First-principles data

DFT (PBEsol) gives W3Mo3Al2C4 (P3m1) a lowest optical phonon frequency at Γ (imaginary shown as negative) of 39.70 cm^-1.
DFT (PBEsol) gives CuCd2AlS4 (I-4) a CBM effective mass of 0.15 m0.
r²SCAN+SOC predicts that F5HgRb2 (P4/mmm, tetragonal) has a calculated electronic band gap of 0.00 eV.
DFT (PBEsol) gives ordered Mg1.5Zn0.5Cu (Cmmm, orthorhombic) a DOS near E_F (about ±0.2 eV) of 0.288 states/eV per atom, a G_Hill of 33.42 GPa, an E_Hill of 86.47 GPa, a ħω_p (directional average) of 7.984 eV, a product of resistivity and electron mean free path, averaged over directions of 9.263 10⁻¹⁶ Ω m² and a Poisson's ratio from the Hill-averaged bulk and shear moduli of 0.294.